Calculations on Bi on B's site in Al7BN8 (Cm) (an ordered alloy, with the pure elements as reservoirs) with rev-vdW-DF2 with HSE06 band edges (remark: not converged with the cell's size; not checked against measurements) yield a defect formation enthalpy with the Fermi energy at midgap of 3.91 eV and a ground-state defect charge for E_F − E_V = E_g/2 of 0.00 e.